crystal  symmetry  system  theory  remark  result
pyridine adsorbed on the pristine GaSb(110) facet  -  coverage 0.63 per nm², intact  r2SCAN+rVV10  -  shortest N(adsorbate)-Ga(surface) bond length 2.10 Å
hexagonal La2O3  P-3m1, no. 164  Sr at the La position adjacent to Y at the La position, charge 0, spin 1/2, about C1 symmetry, nucleus: La with 7 O at 2.36 to 2.73 Å, 2.66 Å from the atom with the most spin  r2SCAN on HSE06 geometries  a lower, rearranged state exists; the isotropic part lacks core polarization  isotropic part of the ¹³⁹La hyperfine tensor -14.5 MHz; ¹³⁹La dipolar hyperfine term A_dip (A∥ = A_iso + 2A_dip) -1.00 MHz
intermediate of Si-O bond cleavage by water with H3PO4 as assisting agent in the SiGe cluster model SiH2(GeH3)-OH, aqueous phase  -  3 further explicit waters, etchant at 1 mol/L, associative path; at this point: adduct  B3LYP-D4/C-PCM  -  length of the Si–O bond to the leaving group 1.844 Å
orthorhombic (Pca2_1) ZrO2(001) ferroelectric capacitor with Ti-terminated TiN(111) electrodes at zero bias  -  8 cation planes thick, rock-salt TiN strained to fit the film, abrupt single-domain model, polarization counted from cubic fluorite, with 1/2 H added for each outermost cation at its top interface, polarized away from the top interface  HSE06 band edges on the r2SCAN+rVV10 line-up  this method missed its lab check; a band edge is near the Fermi level in r2SCAN+rVV10, so carriers may spill into the film; electrons in the film probably pin an interface's barrier  electron Schottky barrier height with polarization pointing away from the interface 1.13 eV; Φn (P pointing toward the interface) 0.67 eV; Schottky barrier for holes ΦBp (P away from the contact) 4.44 eV; Schottky barrier for holes ΦBp (P toward the contact) 4.90 eV
bare W(110) surface  -  O atom (bonded to C and Si, and to 2 W of the surface) of intact adsorbed Si(OEt)4, coverage 0.88 per nm²  RPBE ΔSCF on r2SCAN+rVV10 geometries  its lab check passed, but had no case like this; partly dissociated, with a bond stretched by over 18%; at best metastable, as a reacted form is lower  O 1s core-level binding energy (CLBE, Fermi-level reference, aligned to one measured peak) 532.19 eV
interstitial oxygen close to the interface of amorphous Al2O3 with the (001) face of In2O3 in the bixbyite structure  -  7.5 Å into the bixbyite In2O3 from interface 1, bonded to 1 In + 2 O at charge +2, bonded to 4 In at charge -2, Fermi level at the VBM of bixbyite In2O3, against O2 molecules  HISS  one site in one model; not converged with the cell's size; not checked against measurements  formation energy of the defect with charge q = +2 -1.36 eV
La/Ta-codoped HfO2 in the antipolar Pbca phase, 6.25 cation% La and 6.25 cation% Ta  -  clamped to the polar phase's (001) plane at 0% biaxial strain, in its own lowest orientation, one quasi-random Hf28La2Ta2O64 cell  r2SCAN+rVV10  not checked against measurements  relative energy (polar Pca2_1 film = 0) -17.1 meV per formula unit
amorphous Ga-Zn oxide (Ga:Zn = 2:1)  -  Ga atom (bonded to 4 O at 1.80 to 1.93 Å), defect-free, quenched sample 7  r2SCAN with semicore states  such values missed their lab check; a learned potential made the glass  C_Q (e²qQ/h) of ⁷¹Ga -19.0 MHz